* interface between Ir2Si and Si(100): r²SCAN with HSE06 band edges electron injection barrier 0.742 eV, hole injection barrier 0.377 eV
* orthorhombic Ba5Sb4(201) grown on MgAgAs-type HoAuSn(110), fit 2: r²SCAN+rVV10 with HSE06 band edges (remark: 4f levels left out) VBM of Ba5Sb4 relative to HoAuSn -0.932 eV, CBM of Ba5Sb4 relative to HoAuSn -0.258 eV
* trigonal PtSe2(0001)/body-centered cubic Ta(110) junction: r²SCAN+rVV10 work of separation per unit area 2.24 J/m^2, shortest interatomic distance across the interface 2.55 Å, work function difference (PtSe2 minus Ta) 0.000140 eV
* Fm-3m Cu(111) on Cmce BaB2Se6(001): r²SCAN+rVV10 shortest interatomic distance across the interface 2.37 Å, potential step due to the interface dipole 0.404 eV
* SnO on WSi2N4: r²SCAN+rVV10 with HSE06 band edges (remark: this method failed a lab check: barrier for holes) VBM of WSi2N4 relative to SnO 0.367 eV
* hexagonal GaN(11-20) grown on tetragonal InGaP2(112) [zincblende (110)]: r²SCAN+rVV10 with HSE06 band edges VBM of GaN relative to InGaP2 -1.36 eV, CBM of GaN relative to InGaP2 0.0634 eV
* tetragonal CoPt(101)/trigonal CaMg2Bi2(0001) interface: r²SCAN+rVV10 with HSE06 band edges (remark: this method failed a lab check: a barrier's change between two metals on one substrate) electron injection barrier 0.512 eV
* tetragonal ZrSiSe(001)/tetragonal PbTiO3(100) junction: r²SCAN+rVV10 shortest interatomic distance across the interface 3.09 Å, potential step due to the interface dipole -0.215 eV
* Zr in contact with a-Al2O3: r²SCAN with HSE06 band edges (remark: a learned potential made the glass; doubtful) hole injection barrier 4.71 eV
* P63/mmc C(0001) on P212121 BaSiO3(001): r²SCAN+rVV10 with HSE06 band edges (remark: this method failed a lab check: a barrier's change between two metals on one substrate) electron injection barrier 4.35 eV, hole injection barrier 2.11 eV
* P-3m1 Rb2PtC2(10-10) on R-3m Sb2Te3(0001): r²SCAN+rVV10 with HSE06 band edges VBM of Rb2PtC2 relative to Sb2Te3 0.538 eV, CBM of Rb2PtC2 relative to Sb2Te3 1.81 eV
* GaCuTi2 [Fm-3m]: DFT-r2SCAN formation energy -0.31 eV atom⁻¹
* orthorhombic Cu3Sn(021)/monoclinic NbAs2(20-1) junction, fit 2: r²SCAN+rVV10 work of separation per unit area 1.63 J/m^2, shortest interatomic distance across the interface 2.38 Å, work function difference (Cu3Sn minus NbAs2) -0.536 eV
* F-43m InAs(110) on R-3c Ba3W2O9(01-12): r²SCAN+rVV10 with HSE06 band edges VBM of InAs relative to Ba3W2O9 3.32 eV, CBM of InAs relative to Ba3W2O9 -1.31 eV
* B1 MgO(100)/hexagonal CuAlO2(10-10) junction: r²SCAN+rVV10 work of separation per unit area 0.745 J/m^2, shortest interatomic distance across the interface 2.19 Å, potential step due to the interface dipole -0.198 eV
* Fd-3m LaMg2(100) on F-43m GaP(100): r²SCAN+rVV10 (remark: this method failed a lab check: work of separation) work of separation per unit area 2.28 J/m^2
* SnSe on PbI2: r²SCAN+rVV10 with HSE06 band edges CBM of SnSe relative to PbI2 1.07 eV
* hexagonal In2Se3(10-10)/cubic GaAs(110) junction: r²SCAN+rVV10 work of separation per unit area 0.658 J/m^2, shortest interatomic distance across the interface 2.42 Å, potential step due to the interface dipole 0.141 eV
* Rh(111) on KBr(001) (rock salt type): r²SCAN+rVV10 (remark: this method failed a lab check: a work of adhesion's change between two substrates) interface separation energy 0.590 J/m^2, W_adh (upper limit 2 × metal surface energy) 0.585 J/m^2, contact angle θ 141 °
* cubic SnTe(111)/hexagonal Sr3GaN3(0001) junction: r²SCAN+rVV10 work of separation per unit area 0.735 J/m^2, shortest interatomic distance across the interface 2.21 Å, potential step due to the interface dipole 1.59 eV
* rhombohedral Ni3S2(10-11)/cubic InP(110) interface: r²SCAN+rVV10 with HSE06 band edges (remark: this method failed a lab check: a barrier's change between two metals on one substrate) electron injection barrier 0.495 eV, hole injection barrier 0.886 eV
* rhombohedral IrF3(10-11) grown on NaCl-type KI(100): r²SCAN+rVV10 with HSE06 band edges VBM of IrF3 relative to KI -0.569 eV, CBM of IrF3 relative to KI -2.05 eV
* full-Heusler Co2MnSn(100)/hexagonal Ru(10-10) junction: r²SCAN+rVV10 work of separation per unit area 4.76 J/m^2, shortest interatomic distance across the interface 2.37 Å, work function difference (Co2MnSn minus Ru) -0.535 eV
* B1 ErAs(100)/cubic TiN(100) junction, fit 2: r²SCAN+rVV10 work of separation per unit area 1.12 J/m^2, shortest interatomic distance across the interface 2.57 Å, work function difference (ErAs minus TiN) 1.35 eV
* PtSeTe on Mo0.5W0.5Se2: HSE06 with r²SCAN's spin-orbit shift calculated E_g(Mo0.5W0.5Se2) 1.76 eV, calculated E_g(PtSeTe) 1.13 eV
* Fm-3m Ir(111) on I4/mmm Ba2ZnN2(110): r²SCAN+rVV10 shortest interatomic distance across the interface 2.03 Å, potential step due to the interface dipole 3.44 eV
* Fm-3m CsF(100) on Fd-3m Si(100): r²SCAN+rVV10 with HSE06 band edges VBM of CsF relative to Si -4.01 eV, CBM of CsF relative to Si 2.22 eV
* Chevrel-phase Mo3Te4(11-20)/orthorhombic Sb2Se3(100) junction: r²SCAN+rVV10 (remark: this method failed a lab check: work of separation) work of separation per unit area 0.186 J/m^2
* orthorhombic ZrGeTe4(010)/monoclinic As2Te3(001) junction: r²SCAN+rVV10 work of separation per unit area 0.247 J/m^2, shortest interatomic distance across the interface 3.24 Å, potential step due to the interface dipole -0.115 eV
* fcc Cu(100)/orthorhombic RuAs2(101) interface: r²SCAN+rVV10 with HSE06 band edges (remark: this method failed a lab check: a barrier's change between two metals on one substrate) electron injection barrier 0.526 eV, hole injection barrier 0.472 eV
* tetragonal BaHI(001)/tetragonal Ba2HfS4(001) junction: r²SCAN+rVV10 work of separation per unit area 0.469 J/m^2, shortest interatomic distance across the interface 3.32 Å, potential step due to the interface dipole 0.666 eV
* P42/mnm MoO2(001) on Pmn21 AgCd2GaS4(100): r²SCAN+rVV10 (remark: this method failed a lab check: work of separation) work of separation per unit area 1.10 J/m^2